With Boltzmann equation in r²SCAN, with Ga's mass set to 27, we obtain for GaAl4N5 (R3m) (temperature: 300, grain: 20, mass of: Ga, mass: 27.0) an average lattice thermal conductivity at room temperature for a grain size of 20 nm (BTE, r2SCAN, atomic mass of one element modified) of 32.22 W/(m·K).
Calculations on LiLaAlSbO6 (P312) (temperature: 300, grain: 20, mass of: Li, mass: 1.0) with Boltzmann equation in r²SCAN, with Li's mass set to 1 yield an average lattice thermal conductivity at room temperature for a grain size of 20 nm (BTE, r2SCAN, atomic mass of one element modified) of 2.73 W/(m·K).
With Boltzmann equation in r²SCAN, with Te's mass set to 72.6, we obtain for O₃Te (R3̄c) (temperature: 300, grain: 20, mass of: Te, mass: 72.6) an average lattice thermal conductivity at room temperature for a grain size of 20 nm (BTE, r2SCAN, atomic mass of one element modified) of 13.17 W/(m·K).
Calculations on Al₂O₆Se (P4₂/mnm) (temperature: 300, grain: 20, mass of: Se, mass: 27.0) with Boltzmann equation in r²SCAN, with Se's mass set to 27 yield an average lattice thermal conductivity at room temperature for a grain size of 20 nm (BTE, r2SCAN, atomic mass of one element modified) of 14.89 W/(m·K).
Calculations on AlBN₂ (I4̄2d) (temperature: 300, grain: 20, mass of: B, mass: 27.0) with Boltzmann equation in r²SCAN, with B's mass set to 27 yield an average lattice thermal conductivity at room temperature for a grain size of 20 nm (BTE, r2SCAN, atomic mass of one element modified) of 18.68 W/(m·K).
Calculations on LuHO (Pnma) (temperature: 300, grain: 20, mass of: O, mass: 8.0) with Boltzmann equation in r²SCAN, with O's mass set to 8 yield an average lattice thermal conductivity at room temperature for a grain size of 20 nm (BTE, r2SCAN, atomic mass of one element modified) of 4.50 W/(m·K).
Calculations on Ge₂O₆Si (P4₂/mnm) (temperature: 300, grain: 20, mass of: Si, mass: 72.6) with Boltzmann equation in r²SCAN, with Si's mass set to 72.6 yield an average lattice thermal conductivity at room temperature for a grain size of 20 nm (BTE, r2SCAN, atomic mass of one element modified) of 12.72 W/(m·K).
Calculations on CoBO3 (R-3c) (temperature: 300, grain: 20, mass of: Co, mass: 27.0) with Boltzmann equation in r²SCAN, with Co's mass set to 27 yield an average lattice thermal conductivity at room temperature for a grain size of 20 nm (BTE, r2SCAN, atomic mass of one element modified) of 21.34 W/(m·K).
Calculations on cubic SZn (temperature: 300, grain: 20, mass of: S, mass: 16.0) with Boltzmann equation in r²SCAN, with S's mass set to 16 yield an average lattice thermal conductivity at room temperature for a grain size of 20 nm (BTE, r2SCAN, atomic mass of one element modified) of 6.05 W/(m·K).